Computed values

Crystal	System	Functional	Remark	Result
adsorbed SiCl3 on Si-terminated Mo3Si(110) carrying 8.9 pre-adsorbed C per nm²	cell cross-section 1.35 nm^2	rev-vdW-DF2	the surface itself rearranges; an adsorbed state may be short-lived; may include a further rebuilding of the surface	adsorbate net charge from Bader charge analysis -0.25 e; ΔΦ_ads 0.27 eV; wavenumber of the stiffest harmonic adsorbate mode 544 cm-1
SiH3SiHSiH3* on NiSi(010) (Ni/Si termination, cell with b < a < c)	-	rev-vdW-DF2	the surface itself rearranges; an adsorbate has partly split; some starts fell apart, so it may be short-lived	adsorbate net charge from Bader charge analysis 0.15 e; work function shift on adsorption at 1 adsorbate per 1.16 nm² -0.22 eV